## Sr₂Ag₃In₆ (P6̄2m)
GGA-PBEsol results
density of states N(E) averaged over approximately E_F ± 0.4 eV: 0.403 states/eV per atom

## La2YCo9 (C2/m)
GGA-PBEsol results
density of states N(E) averaged over approximately E_F ± 0.4 eV: 1.399 states/eV per atom
DOS spin polarization near E_F: -54.35 %
largest atomic spin magnetic moment: 1.419 μB

## Ti₃Pt₂Ga (P4/mmm), Ga(Pt)⁰ defect, 24-atom simulation cell
r2SCAN+SOC results
density of states N(E) averaged over approximately E_F ± 0.4 eV: 0.881 states/eV per atom

## WCr2PtN (P4/mmm)
r²SCAN results
density of states N(E) averaged over approximately E_F ± 0.4 eV: 0.728 states/eV per atom
largest atomic spin magnetic moment: 2.137 μB

## CaYIn₆ (P4/mmm), Sr(Y) defect, site fraction 1/4
r²SCAN results
density of states N(E) averaged over approximately E_F ± 0.4 eV: 0.445 states/eV per atom

## Ti₂VMo₂ (R3̄m), Ta(Ti) defect, site fraction 1/14
optPBE-vdW results
density of states N(E) averaged over approximately E_F ± 0.4 eV: 1.235 states/eV per atom

## Ti₂InS (R3m), O(S) defect, site fraction 1/7
MS0 results
density of states N(E) averaged over approximately E_F ± 0.4 eV: 0.647 states/eV per atom

## Zr₂TiIr₂In₃ (Amm2)
vdW-DF3-opt2 results
density of states N(E) averaged over approximately E_F ± 0.4 eV: 0.493 states/eV per atom

## LaCoGe₃ (I4mm), Sn(Ge) defect (5-fold site), site fraction 1/15
r²SCAN results
density of states N(E) averaged over approximately E_F ± 0.4 eV: 0.377 states/eV per atom

## L12 PtCu₃, Pb(Pt) defect, site fraction 1/8
r2SCAN+SOC results
density of states N(E) averaged over approximately E_F ± 0.4 eV: 0.304 states/eV per atom

## Yb₂CdS₄ (I4₁/amd)
r2SCAN+SOC results
density of states N(E) averaged over approximately E_F ± 0.4 eV: 2.564 states/eV per atom

## YHfGe (P4/nmm), Y(Hf)⁰ defect, 24-atom simulation cell
GGA-PBEsol results
density of states N(E) averaged over approximately E_F ± 0.4 eV: 0.817 states/eV per atom

## NiZnGa (Pmmm), Znᵢ⁰ defect, 36-atom simulation cell
HSEsol results
density of states N(E) averaged over approximately E_F ± 0.4 eV: 0.274 states/eV per atom

## Sr₂Pt₃Sn (R3̄m), La(Sr) defect, site fraction 1/8
LDA results
density of states N(E) averaged over approximately E_F ± 0.4 eV: 0.472 states/eV per atom

## ScNi₅Al₄ (P4/mmm)
HSE results
density of states N(E) averaged over approximately E_F ± 0.4 eV: 0.350 states/eV per atom

## Nb5Se4 (I4/m), Si substituting for Nb (7-fold site), 1 in 15
r2SCAN+SOC results
density of states N(E) averaged over approximately E_F ± 0.4 eV: 0.489 states/eV per atom

## SmTl (Pm-3m), neutral Tl vacancy, 32-atom cell
GGA-PBEsol results
density of states N(E) averaged over approximately E_F ± 0.4 eV: 4.372 states/eV per atom
DOS spin polarization near E_F: 85.64 %
largest atomic spin magnetic moment: 5.761 μB

## Fe₁₃Ge₃ (Pm3̄m)
r2SCAN+rVV10 results
density of states N(E) averaged over approximately E_F ± 0.4 eV: 0.642 states/eV per atom
DOS spin polarization near E_F: -43.90 %
largest atomic spin magnetic moment: 2.862 μB

## Ni₆CuGe (P6̄m2), Fe(Ni) defect (site 1 of 2), site fraction 1/18
MS-PBEl results
density of states N(E) averaged over approximately E_F ± 0.4 eV: 0.833 states/eV per atom
DOS spin polarization near E_F: -45.30 %
net magnetic moment of the simulation cell (spin only): 9.921 μB
largest atomic spin magnetic moment: 2.911 μB

## Sc₂FeAg (P4/mmm)
r2SCAN+rVV10 results
density of states N(E) averaged over approximately E_F ± 0.4 eV: 0.474 states/eV per atom

## B1 TiC
vdW-DF3-opt1 results
density of states N(E) averaged over approximately E_F ± 0.4 eV: 0.160 states/eV per atom

## kappa-Co₃AlC
r2SCAN+rVV10 results
density of states N(E) averaged over approximately E_F ± 0.4 eV: 0.671 states/eV per atom

## HfIrAl5 (P4/mmm), Ti substituting for Hf, 1 in 4
LDA results
density of states N(E) averaged over approximately E_F ± 0.4 eV: 0.371 states/eV per atom

## Mn₂AlB₂ MAB phase (Cmmm), Ge(Al) defect, site fraction 1/5
GGA-PBEsol results
density of states N(E) averaged over approximately E_F ± 0.4 eV: 0.620 states/eV per atom
DOS spin polarization near E_F: 11.94 %
net magnetic moment of the simulation cell (spin only): 3.13 μB
largest atomic spin magnetic moment: 0.346 μB

## Ta₄Co₃ (P6/mmm)
r2SCAN+rVV10 results
density of states N(E) averaged over approximately E_F ± 0.4 eV: 0.987 states/eV per atom

## Ni₃Sb (Pm3̄n), Pb(Sb) defect, site fraction 1/8
HSE results
density of states N(E) averaged over approximately E_F ± 0.4 eV: 0.591 states/eV per atom

## A15 V₃Au (Pm3̄n), Al(Au) defect, site fraction 1/8
MS1 results
density of states N(E) averaged over approximately E_F ± 0.4 eV: 1.154 states/eV per atom

## U₃ReO₁₂ (Im3̄m)
GGA-PBEsol results
remark: doubtful
density of states N(E) averaged over approximately E_F ± 0.4 eV: 0.897 states/eV per atom
DOS spin polarization near E_F: 13.65 %

## La₃GeS₂ (P3̄m1), Bi(Ge) defect, site fraction 1/4
optPBE-vdW results
density of states N(E) averaged over approximately E_F ± 0.4 eV: 0.523 states/eV per atom

## NbIr3 (Pm-3m), Co substituting for Ir, 4.17% Co
GGA-PBEsol results
density of states N(E) averaged over approximately E_F ± 0.4 eV: 0.469 states/eV per atom

## TiNb10 (C2/m)
HSE results
density of states N(E) averaged over approximately E_F ± 0.4 eV: 1.207 states/eV per atom

## Ba₉Ga₄ (I4/m)
HSE results
density of states N(E) averaged over approximately E_F ± 0.4 eV: 0.992 states/eV per atom